Relaxed structures from a DFT study of CHCHCHCHCH adsorbed on Al-terminated Ni2Al3(10-11)

They can include metastable forms and reference structures, such as a clean host or a free molecule. Learned potentials proposed many of the starting structures, and made any amorphous part.

A slab (Al60C5H5Ni30), relaxed in rev-vdW-DF2 with the first 50 atoms held:
100
Lattice="11.7163 0 0 -5.5533 10.3166 0 0 0 25" pbc="T T F"
Al 5.361 1.13 6
Al 1.908 3.193 6
Al -1.546 5.256 6
Al 6.716 7.32 6
Al 3.262 9.383 6
Al 2.685 0.572 6.107
Al 8.154 1.882 6.054
Al -0.769 2.635 6.107
Al 4.7 3.946 6.054
Al 7.493 4.698 6.107
Al 1.246 6.009 6.054
Al 4.039 6.762 6.107
Al -2.208 8.072 6.054
Al 0.585 8.825 6.107
Al 6.055 10.136 6.054
Ni 9.837 0.777 7.418
Ni 6.383 2.841 7.418
Ni 2.929 4.904 7.418
Ni -0.524 6.967 7.418
Ni -3.978 9.031 7.418
Ni 7.162 0.221 7.528
Ni 3.708 2.284 7.528
Ni 0.254 4.348 7.528
Ni -3.2 6.411 7.528
Ni 5.063 8.474 7.528
Al 2.598 0.427 8.839
Al -0.856 2.49 8.839
Al 7.407 4.553 8.839
Al 3.953 6.617 8.839
Al 0.499 8.68 8.839
Al 5.391 1.179 8.892
Al 8.184 1.932 8.946
Al 1.937 3.243 8.892
Al 4.73 3.995 8.946
Al -1.517 5.306 8.892
Al 1.276 6.059 8.946
Al 6.746 7.369 8.892
Al -2.178 8.122 8.946
Al 3.292 9.433 8.892
Al 6.085 10.185 8.946
Ni 7.074 0.074 10.257
Ni 3.62 2.138 10.257
Ni 0.166 4.201 10.257
Ni -3.287 6.264 10.257
Ni 4.975 8.328 10.257
Ni 0.945 1.582 10.366
Ni 9.207 3.645 10.366
Ni 5.753 5.708 10.366
Ni 2.299 7.771 10.366
Ni -1.155 9.835 10.366
Al 1.2 5.923 11.628
Al -2.252 7.985 11.647
Al 5.988 10.073 11.638
Al 2.617 0.461 11.72
Al 8.092 1.79 11.677
Al -0.857 2.496 11.706
Al 4.654 3.832 11.695
Al 7.424 4.592 11.713
Al 3.954 6.622 11.69
Al 6.764 7.432 11.73
Al 5.426 1.212 11.763
Al 1.959 3.292 11.774
Al -1.487 5.338 11.766
Al 0.536 8.732 11.76
Al 3.318 9.462 11.808
Ni 6.445 2.925 13.139
Ni 5.65 5.575 13.118
Ni 0.858 1.398 13.2
Ni 9.1 3.514 13.192
Ni 2.174 7.564 13.162
Ni -3.962 9.124 13.232
Ni -1.247 9.651 13.198
Ni 9.848 0.899 13.306
Ni 3.06 4.963 13.319
Ni -0.489 7.005 13.252
Al -0.636 2.787 14.419
Al 1.077 5.62 14.368
Al 4.069 6.899 14.423
Al 6.717 7.305 14.4
Al -2.375 7.847 14.431
Al 5.832 9.863 14.408
Al 2.698 0.516 14.509
Al 5.289 1.221 14.462
Al 2.146 3.079 14.452
Al -1.641 5.269 14.484
Al 3.1 9.455 14.533
Al 8.103 1.887 14.615
Al 7.398 4.691 14.583
Al 0.495 8.686 14.579
Al 4.805 3.879 14.723
C 1.545 9.766 15.844
C 6.421 0.803 16.127
C 6.097 4.133 16.279
C 7.419 1.899 16.556
C 7.056 3.263 16.844
H 6.032 5.08 16.841
H 1.911 9.253 16.76
H 5.658 0.688 16.927
H 8.182 1.522 17.256
H 7.712 3.723 17.6

A slab (Al60C5H5Ni30), relaxed in rev-vdW-DF2 with the first 50 atoms held:
100
Lattice="11.7163 0 0 -5.5533 10.3166 0 0 0 25" pbc="T T F"
Al 5.361 1.13 6
Al 1.908 3.193 6
Al -1.546 5.256 6
Al 6.716 7.32 6
Al 3.262 9.383 6
Al 2.685 0.572 6.107
Al 8.154 1.882 6.054
Al -0.769 2.635 6.107
Al 4.7 3.946 6.054
Al 7.493 4.698 6.107
Al 1.246 6.009 6.054
Al 4.039 6.762 6.107
Al -2.208 8.072 6.054
Al 0.585 8.825 6.107
Al 6.055 10.136 6.054
Ni 9.837 0.777 7.418
Ni 6.383 2.841 7.418
Ni 2.929 4.904 7.418
Ni -0.524 6.967 7.418
Ni -3.978 9.031 7.418
Ni 7.162 0.221 7.528
Ni 3.708 2.284 7.528
Ni 0.254 4.348 7.528
Ni -3.2 6.411 7.528
Ni 5.063 8.474 7.528
Al 2.598 0.427 8.839
Al -0.856 2.49 8.839
Al 7.407 4.553 8.839
Al 3.953 6.617 8.839
Al 0.499 8.68 8.839
Al 5.391 1.179 8.892
Al 8.184 1.932 8.946
Al 1.937 3.243 8.892
Al 4.73 3.995 8.946
Al -1.517 5.306 8.892
Al 1.276 6.059 8.946
Al 6.746 7.369 8.892
Al -2.178 8.122 8.946
Al 3.292 9.433 8.892
Al 6.085 10.185 8.946
Ni 7.074 0.074 10.257
Ni 3.62 2.138 10.257
Ni 0.166 4.201 10.257
Ni -3.287 6.264 10.257
Ni 4.975 8.328 10.257
Ni 0.945 1.582 10.366
Ni 9.207 3.645 10.366
Ni 5.753 5.708 10.366
Ni 2.299 7.771 10.366
Ni -1.155 9.835 10.366
Al 8.105 1.804 11.624
Al 1.224 5.921 11.638
Al 2.601 0.453 11.727
Al 5.433 1.215 11.721
Al -0.848 2.508 11.694
Al 4.635 3.835 11.694
Al 7.436 4.58 11.715
Al 3.967 6.656 11.738
Al -2.271 7.984 11.657
Al 0.515 8.695 11.695
Al 5.986 10.055 11.677
Al 1.949 3.277 11.773
Al -1.473 5.343 11.76
Al 6.755 7.426 11.774
Al 3.308 9.47 11.823
Ni 5.681 5.553 13.086
Ni -1.246 9.684 13.13
Ni 9.893 0.906 13.217
Ni 0.831 1.392 13.238
Ni 6.404 2.907 13.171
Ni 9.086 3.477 13.202
Ni -0.458 7.053 13.238
Ni 2.189 7.585 13.225
Ni 3.006 4.924 13.292
Ni -3.951 9.095 13.28
Al 5.256 1.206 14.386
Al 7.971 1.623 14.369
Al -0.697 2.797 14.426
Al -1.752 5.352 14.432
Al 1.024 5.628 14.371
Al 0.6 8.916 14.446
Al 2.686 0.517 14.528
Al 2.065 3.089 14.471
Al 4.007 6.669 14.502
Al 6.9 7.192 14.512
Al -2.257 7.955 14.469
Al 5.904 9.906 14.522
Al 7.377 4.567 14.59
Al 3.2 9.428 14.575
Al 4.759 3.922 14.743
C 4.695 8.966 15.825
C 4.785 7.468 16.165
C 5.999 4.399 16.29
C 6.196 6.982 16.496
H 4.669 9.63 16.718
C 6.491 5.611 16.822
H 6.361 3.523 16.855
H 4.098 7.223 17.004
H 6.751 7.685 17.14
H 7.301 5.505 17.561
